Cu3AsS4(010) (Pmn2_1) deposited on CaPtO3(010) (Cmcm) by r²SCAN+rVV10 with HSE06 band edges -> valence offset (film less substrate) 0.535 eV, conduction offset (film less substrate) -1.60 eV
Ag2ZnSnS4(110) (I-42m) deposited on Cu2CdSiS4(010) (Pmn2_1) by r²SCAN+rVV10 with HSE06 band edges -> valence offset (film less substrate) -0.328 eV, conduction offset (film less substrate) -1.36 eV
GaGeTe(0001) (R-3m) deposited on Ba2ZrO4(001) (I4/mmm) by r²SCAN+rVV10 with HSE06 band edges -> valence offset (film less substrate) 0.624 eV, conduction offset (film less substrate) -3.18 eV
I41/amd In2S3(001) on P63mc ZnO(11-20) by r²SCAN+rVV10 with HSE06 band edges -> valence offset (film less substrate) 0.103 eV, conduction offset (film less substrate) -0.487 eV